Simulation summary

Compound	Space group	Case	Theory	Remark	Result
CaMg6Cu6	C2/m, monoclinic	neutral copper monovacancy (V_Cu) (site 1 of 2), pure-element reservoirs, 26-atom supercell	HSE06 hybrid DFT	doubtful: it includes the strain energy of another functional's geometry	formation energy 1.0 eV
BaTaSe3	P63/mmc	(10-10) surface, 6.1 Å film	DFT (PBEsol)	-	density of states within about 0.2 eV of the Fermi level 0.451 states/eV per atom